{"formula": "Br₆ClSTi₃", "sg": "#156", "xc": "r2SCAN+U+rVV10", "electron effective mass in the ab plane [m_e]": 4.9}
{"formula": "CaCO3", "sg": "Ama2", "xc": "DFT-r2SCAN", "electron effective mass along a [m_e]": 1.3, "effective electron mass in the b direction [m_e]": 1.9, "electron effective mass along c [m_e]": 5.1}
{"formula": "Ga₂GeSe₄", "sg": "#66", "xc": "DFT-r2SCAN", "electron effective mass along c [m_e]": 0.33, "effective electron mass in the b direction [m_e]": 0.38, "electron effective mass along a [m_e]": 0.50}
{"formula": "CuLaO₈W₂", "sg": "#2", "xc": "DFT-r2SCAN", "effective mass of electrons at an angle of 10° to [11̄0] [m_e]": 2.1, "m_e* at 18° from the ab-plane normal [m_e]": 5.5, "effective mass of electrons at an angle of 8° to [111̄] [m_e]": 14}
{"formula": "AgCu₆Mo₅O₂₄V", "sg": "#1", "xc": "DFT-r2SCAN", "electron mass 8° off the a-axis [m_e]": 24}
{"formula": "C₁₄H₁₀F₆N₆", "sg": "#15", "xc": "r2SCAN+rVV10", "effective mass of electrons at an angle of 8° to [101] [m_e]": 3.2, "effective electron mass in the b direction [m_e]": 5.8, "electron mass 24° off the a-axis [m_e]": 23}
{"formula": "C₁₄H₁₁Cl₂N", "sg": "#4", "xc": "r2SCAN+rVV10", "effective electron mass in the b direction [m_e]": 1.8, "electron effective mass m* along a direction tilted 3° from the reciprocal axis a* [m_e]": 9.6}
{"formula": "CCrNaO₇S", "sg": "#4", "xc": "r2SCAN+U", "effective electron mass in the b direction [m_e]": 1.1}
{"formula": "RbNa2PmI6", "sg": "R3", "xc": "r2SCAN+rVV10", "electron effective mass in the ab plane [m_e]": 13, "electron effective mass along c [m_e]": 6.3}
{"formula": "CuLaSrTe₃", "sg": "#63", "xc": "r2SCAN+rVV10", "electron effective mass along a [m_e]": 0.36, "electron effective mass along c [m_e]": 1.0, "effective electron mass in the b direction [m_e]": 1.1}
{"formula": "Ca₆H₂IN₃", "sg": "#164", "xc": "DFT-r2SCAN", "electron effective mass in the ab plane [m_e]": 0.87, "electron effective mass along c [m_e]": 2.0}
{"formula": "CsO₇P₂Rb₃", "sg": "#12", "xc": "DFT-r2SCAN", "effective mass of electrons at an angle of 3° to [101] [m_e]": 0.41, "effective electron mass in the b direction [m_e]": 0.46, "effective electron mass at 21° to the c direction [m_e]": 0.48}
{"formula": "ClOSc", "sg": "#59", "xc": "r2SCAN+rVV10", "effective electron mass in the b direction [m_e]": 0.86, "electron effective mass along a [m_e]": 3.2}
{"formula": "HfRb₂Sc₂Te₆", "sg": "#12", "xc": "r2SCAN+rVV10", "effective electron mass in the b direction [m_e]": 0.46, "electron effective mass along a [m_e]": 0.51, "conduction-band effective mass normal to the (001) plane [m_e]": 2.0}
{"formula": "BiSc₂Se₆Tl₃", "sg": "#12", "xc": "r2SCAN+rVV10", "effective electron mass in the b direction [m_e]": 0.25, "effective mass of electrons at an angle of 2° to [101] [m_e]": 0.28, "effective mass of electrons at an angle of 5° to [101̄] [m_e]": 0.35}
{"formula": "CoF₅Fr₂", "sg": "#47", "xc": "r2SCAN+U", "electron effective mass along a [m_e]": 35}
{"formula": "Na₄Sb₂Sr", "sg": "#166", "xc": "r2SCAN+rVV10", "electron effective mass in the ab plane [m_e]": 0.15, "electron effective mass along c [m_e]": 0.12}
{"formula": "AmO2(IO3)2", "sg": "P21/c", "xc": "r2SCAN+rVV10", "electron effective mass along a [m_e]": 1.8, "effective electron mass in the b direction [m_e]": 26}
{"formula": "MnGa2SeS3", "sg": "P1", "xc": "DFT-r2SCAN", "effective electron mass along a direction 5° from [010] [m_e]": 1.3, "effective mass of electrons at an angle of 24° to [011] [m_e]": 3.0, "electron effective mass m* along a direction tilted 10° from the reciprocal axis a* [m_e]": 6.4}
{"formula": "PbAlOsO6", "sg": "P312", "xc": "DFT-r2SCAN", "electron effective mass in the ab plane [m_e]": 1.6, "electron effective mass along c [m_e]": 0.45}
{"formula": "CoHfS₃Tl", "sg": "#11", "xc": "DFT-r2SCAN", "effective electron mass in the b direction [m_e]": 0.49, "electron effective mass m* along a direction tilted 12° from the reciprocal axis a* [m_e]": 3.2, "effective electron mass at 12° to the c direction [m_e]": 4.4}
{"formula": "BaCF₂MnO₃", "sg": "#176", "xc": "r2SCAN+U", "electron effective mass in the ab plane [m_e]": 2.9, "electron effective mass along c [m_e]": 5.8}
{"formula": "SrLaCu2AmO6", "sg": "I4mm", "xc": "DFT-r2SCAN", "electron effective mass in the ab plane [m_e]": 1.3}
{"formula": "Se₄SiSn", "sg": "#112", "xc": "r2SCAN+rVV10", "electron effective mass in the ab plane [m_e]": 0.20, "electron effective mass along c [m_e]": 0.19}